Calculated properties

tetragonal ScTiGe in P4/nmm was studied in r2SCAN, where its mean atomic volume equals 18.6 Å³ per atom.